Calculated properties

bare monoclinic ZrO2(-111), etch step *ZrBr + HBr(g) → *ZrBr-Br + H (on 1 O), where Br is shared with Zr (HBr splitting its H-Br bond; once the site has reacted with 1 HBr), 1.33 nm² cell by HSE06-D3(BJ)//r2SCAN+rVV10 (remark: not checked against measurements) -> adsorption energy of the unreacted molecule (negative = exothermic) -0.78 eV
Cl-covered Ge(111), reaction P(SiH3)3(g) + Cl* → P(SiH3)2* + SiH3Cl(g) (exchange with a surface group; the two bonds swap partners) at a surface Ge atom, 1.25 nm² cell by HSE06-D3(BJ)//r2SCAN+rVV10 with a CCSD(T) cluster correction (remark: not checked against measurements) -> precursor-state adsorption energy before reaction (negative = bound) -0.41 eV, overall reaction energy, from separated reactants to separated products -0.17 eV, reaction energy ΔE, separated reactants → adsorbed products (before desorption) -0.42 eV, desorption energy E_des (gaseous product) 0.25 eV